First-principles data

At the HSE level, a thin film exposing the (100) face of Ga5 Mn2 (around 9 angstroms thick, outermost gallium swapped out for indium) shows a computed energy gap of 0.00 eV.
According to r²SCAN, a F5 Rb2 Ti1(010) slab in Immm, No. 71 (film thickness 6.3 Å) has a computed energy gap of 0.44 eV.
According to r2SCAN+D4, the (11-20) surface of In2Al2NP3 in P3m1 (9.6 Å film) has a computed energy gap of 1.12 eV.
According to HSE, the (110) surface of Y4CoAg in C2/c (13.5 Å film) has a computed energy gap of 0.00 eV.
At the HSE12s level, a thin film exposing the (10-10) face of In2 Rh1 (around 13 angstroms thick, outermost indium swapped out for gallium) shows a computed energy gap of 0.00 eV.
At the HSE level, Ba2Ag2Sn in C2/c shows a computed energy gap of 0.00 eV.
According to MGGAC, Al1 As4 Ga5 P2 in C2/m, No. 12 has a computed energy gap of 0.00 eV.
According to HSE, Ba1 Ir1 O3 in P6₃mc, No. 186 has a computed energy gap of 0.00 eV. When Ba1 Ir1 O3 (9R, C2/m) is measured, the optical gap is 0.15 eV (single crystal, approximate, gap opening below the 180 K magnetic transition).
According to revM06, Ba1 O3 Pt1 in P6₃mc, No. 186 has a computed energy gap of 5.87 eV.
According to PBEsol+DMFT, a Cl6 Mn2 Pb1(11-20) slab in P-31m, No. 162 (film thickness 6.4 Å) has a computed energy gap of 4.15 eV.
At the HSE level, a (100) film of Pd7Cu5 (about 7 Å thick ({10-10} on the underlying hexagonal axes), with Zn for the outermost Cu) shows a computed energy gap of 0.00 eV.
According to BEEF-vdW, Co2 Sc1 Zn1 in Cmcm, No. 63 has a computed energy gap of 0.00 eV.
At the GGA-PBEsol level, the (100) surface of La3Cu2Sn2 in Immm (8.8 Å film) shows a computed energy gap of 0.00 eV.
At the GW (G0W0@PBEsol) level, a Br4 I2 Rb2 Te1(101) slab in I4/m, No. 87 (film thickness 12.7 Å) shows a computed energy gap of 3.80 eV.
At the SOGGA level, a thin film exposing the (10-10) face of In2 Rh2 Sn1 (film thickness ~8 Å, plane indexed on the ordered lattice) shows a computed energy gap of 0.00 eV.
At the GGA-PBEsol level, the (010) surface of RhBi2 in P21/c (6.8 Å film) (remark: doubtful: the gap is so narrow that the bands may be crossed or inverted) shows a computed energy gap of 0.03 eV. Experiment gives bulk RhBi2 (phase not stated) a band gap of 0 eV (a metal, no gap).
At the HSE level, a 2D sheet of Cl6 Cr1 Ti1 shows a computed energy gap of 2.50 eV.
At the HISS+SOC level, an Al1 Sb1(110) slab in P4₂/mnm, No. 136 (film thickness 13.3 Å) shows a computed energy gap of 1.38 eV. Experimentally, bulk Al1 Sb1 (zincblende, F-43m) has a band gap of 1.63 eV.
According to rVV10, Br5 I1 Ir2 in P1, No. 1 has a computed energy gap of 1.16 eV.
According to HSE, a C4 Ru1 Sr3(010) slab in C2/m, No. 12 (film thickness 3.7 Å) has a computed energy gap of 0.67 eV.
According to HISS+SOC, the (110) surface of NbCoCuIn in F-43m (6.5 Å film) has a computed energy gap of 0.00 eV.
At the HISS level, the (110) surface of Hf2FeIn in P4/mmm (6.4 Å film) shows a computed energy gap of 0.00 eV.
According to HSE, a Nb1 P3 Ta2(10-10) slab in R32, No. 155 (film thickness 8.2 Å) has a computed energy gap of 0.00 eV.
At the vdW-DF level, a N2 W1 Y1(001) slab in Pnma, No. 62 (film thickness 5.2 Å) shows a computed energy gap of 0.00 eV.
At the r²SCAN level, a Mo3 Nb2 W4(0001) slab in P-3m1, No. 164 (film thickness 8.2 Å) shows a computed energy gap of 0.00 eV.
According to HSE, an Ag1 C2 Na1(110) slab in P4/mmm, No. 123 (film thickness 7.9 Å) has a computed energy gap of 2.96 eV.
According to HSE, an Ag2 Ga1 Sc4 Zn1(11-20) slab in R-3m, No. 166 (film thickness 4.7 Å) has a computed energy gap of 0.00 eV.
According to HSE, an Ag1 Hg1 I1 S1(010) slab in P2₁2₁2₁, No. 19 (film thickness 11.3 Å) has a computed energy gap of 2.76 eV.
At the r2SCAN+SOC level, Fe3 Hf2 Sn1 in P6₃/mmc, No. 194 shows a computed energy gap of 0.00 eV.
At the N12 level, a Ba1 Ca1 Ni1(010) slab in P2₁/m, No. 11 (film thickness 4.2 Å) shows a computed energy gap of 0.00 eV.
According to HSE, Mn3Co5Ni2 in P4/mmm (remark: not the ground state) has a computed energy gap of 0.00 eV.
At the HSE level, InSb in P42/mnm shows a computed energy gap of 0.33 eV. Experiment gives InSb (zincblende, F-43m) a band gap of 0.18 eV (298 K).